First-principles data

At the GAM level, substitutional In on the Mg site (In_Mg) (3-fold site) in rhombohedral Ba6Mg7 intermetallic (space group R-3m) (1 out of 14) (remark: doubtful: it includes the strain energy of another functional's geometry) shows a ΔE_sub of -0.5 eV.

At the r2SCAN level, rubidium replacing potassium in KHS (space group R3m, No. 160) (substituted fraction x = 1/12) shows a ΔE_sub of 0.0 eV.

At the r2SCAN level, substitutional N on the O site (N_O) (next to 2 Pt) in orthorhombic Ca2PtO4 (calcium platinum oxide) (space group Pbam) (1 out of 16) shows a ΔE_sub of 3.4 eV.

At the PET-MAD-S 1.6 (machine-learned potential) level, substitutional Pb on the Pt site (Pb_Pt) (site 2 of 2) in monoclinic Pt3CuAl8 intermetallic (space group C2/m) (1 out of 9) shows a ΔE_sub of 3.4 eV.

At the HSE06 level, V substituting for Ge in alpha-quartz GeO2 (space group P3121) (1 in 9) shows a ΔE_sub of -2.3 eV.

According to SevenNet-0 (machine-learned potential), substitutional Si on the Ga site (Si_Ga) in hexagonal Sr5Ga2Al3Sn intermetallic (space group P-6m2) (1 out of 6) has a ΔE_sub of 0.1 eV.

At the SOGGA level, substitutional Sn on the Al site (Sn_Al) in orthorhombic Y3AlC3 (yttrium aluminum carbide) (space group Pmma) (1 out of 4) (remark: doubtful: it includes the strain energy of another functional's geometry) shows a ΔE_sub of -0.5 eV.

At the PET-OMat-S+D3(BJ) (machine-learned potential) level, substitutional Ag on the Zn site (Ag_Zn) in tetragonal CdHg2ZnTe4 (cadmium mercury zinc telluride) (space group P-42m) (1 out of 4) shows a ΔE_sub of 0.9 eV.

According to PBEsol, substitutional B on the Si site (B_Si) in eulytine (bismuth orthosilicate) (1 out of 6) has a ΔE_sub of 3.7 eV.

At the HSE06 level, substitutional Cd on the Zn site (Cd_Zn) in tetragonal Ba3Mg2Zn intermetallic (space group P4/mmm) (1 out of 4) shows a ΔE_sub of -0.3 eV.

At the r²SCAN+SOC level, substitutional Hg on the In site (Hg_In) in hexagonal indium bismuthide (space group P-6m2) (1 out of 18) (remark: doubtful) shows a ΔE_sub of -0.1 eV.

At the HSE06 level, Sn substituting for Sb in InGa3P3Sb (space group Pmm2) (1 in 4) shows a ΔE_sub of 0.7 eV.

At the r²SCAN+rVV10 level, substitutional Se on the Ni site (Se_Ni) in 2H-barium nickelate (space group P63/mmc) (1 out of 6) (remark: doubtful: it includes the strain energy of another functional's geometry) shows a ΔE_sub of 1.2 eV.

At the PBEsol level, substitutional Ga on the Hg site (Ga_Hg) (next to 4 Te) in tetragonal Hg5 Se1 Te4 (space group I-4) (1 out of 15) shows a ΔE_sub of 0.1 eV.

At the r2SCAN level, substitutional Se on the P site (Se_P) in tetragonal SrMgPd5P2 (strontium magnesium palladium phosphide) (space group P4/mmm) (1 out of 8) shows a ΔE_sub of 0.4 eV.

According to r²SCAN+D3(BJ), substitutional Ge on the As site (Ge_As) (next to 2 B) in orthorhombic As3 B1 Ga1 In1 (space group Imm2) (1 out of 15) has a ΔE_sub of 0.7 eV.